At the PBEsol+SOC level, the (101) surface of La3Cr2N6 (space group I4/mmm) (3.7 Å film) shows a WF of 3.09 eV.
At the PBEsol level, a (110) thin film of YNiCu (slab thickness of about 9 Å, indexed in the ordered cell, Cu atoms nearest the surface replaced with Au) shows a WF of 3.67 eV.
According to r2SCAN+SOC, the (110) surface of LaYAgZn (space group F-43m) (10.3 Å film) has a WF of 3.15 eV.
According to r2SCAN+SOC, a (100)-oriented orthorhombic Rh3GeBi2 surface (space group Cmc2_1) (t_film = 17.4 Å) has a WF of 4.30 eV.
According to HSE06, a (001) thin film of IrPt (~8 Å thick, outermost Ir replaced by Co) (remark: doubtful) has a WF of 4.64 eV.
According to r2SCAN+SOC, the (110) surface of MgZrPdAg (space group F-43m) (9.3 Å film) has a WF of 3.85 eV.
At the r2SCAN+D3(BJ) level, a (010)-oriented orthorhombic Ti5In surface (space group Amm2) (t_film = 7.3 Å) shows a WF of 3.34 eV.
At the r2SCAN level, the (010) surface of Sn2SiGe2 (space group C2/m) (3.8 Å film) shows a WF of 4.64 eV.
At the HSE06 level, a (100) thin film of Ba2Au5Ga (slab thickness of about 10 Å, indexed in the ordered cell, Au atoms nearest the surface replaced with Zn) (remark: doubtful: this k-mesh is coarse for a metal) shows a WF of 3.62 eV.
According to HSE06, an As substitutional on Se (site 2 of 3) in a sheet of Mo2SSe3 (on 1 of 18 sublattice sites) (remark: doubtful: the k-mesh, or the interpolation on it, may be too coarse) has a WF of 5.83 eV.
At the r2SCAN level, a (100) thin film of CaCo4As2 (thickness t ≈ 14 Å (ordered-cell indices)) (remark: doubtful) shows a WF of 4.59 eV.
According to r2SCAN+SOC, the (001) surface of Ca2Pd2Au3 (space group C2/m) (19.2 Å film) has a WF of 4.37 eV.